Calculated properties

At the AM05 level, Y3AgO (space group P4/mbm) shows a density of states N(E) averaged over approximately E_F ± 0.2 eV of 0.754 states/eV per atom.

At the OFR2 level, YLuAl2O6 (space group P4/mmm) shows a hole conductivity effective mass (directional harmonic mean) of 0.736 m0.